DFT results

* monoclinic Pt3Si, (110) surface, t_film = 4.5 Å: DFT-PBEsol density of states within about 0.2 eV of the Fermi energy 0.546 states/eV per atom
* La2Sc (space group R32), (10-10) surface, 3.6 Å film: r²SCAN+SOC (remark: doubtful: it includes the strain energy of another functional's geometry) specific surface energy 1.0 J/m2